According to transition-state theory on HSE06-D3(BJ)//r2SCAN+rVV10, the reaction Si3H8(g) + H* → SiH3* + Si2H6(g) (exchange with a surface group; the molecule's Si atom gives one of its own H atoms to the leaving group, and takes the surface's) at a surface Si atom that is rebonded to a step on H-terminated Si(001)-(2×1) with rebonded SB steps (4.73 nm² slab cell) (remark: not checked against measurements; a lower path may exist) has a log₁₀ of the first-order rate constant for reaction from the adsorbed state, in s⁻¹, at 800 °C of 3.8 and a log₁₀ of the first-order rate constant for reaction from the adsorbed state, in s⁻¹, at 1000 °C of 5.2.
According to transition-state theory on HSE06-D3(BJ)//r2SCAN+rVV10, the reaction O-SiCl3* + NH3 → O-SiCl2(NH2)* + HCl (co-reactant's ligand exchange; following O-H* + SiCl4 → O-SiCl3* + HCl; the grafted Si is bonded to one O of the surface) on α-cristobalite SiO2(101) terminated by 4.9 non-geminal single silanol groups per nm² (1.63 nm² slab cell) (remark: r2SCAN+rVV10 missed its lab check on barriers; the products lie above the transition state) has a log₁₀ of the first-order rate constant for reaction from the adsorbed state, in s⁻¹, at 300 °C of 7.8 and a log₁₀ of the first-order rate constant for reaction from the adsorbed state, in s⁻¹, at 400 °C of 8.6.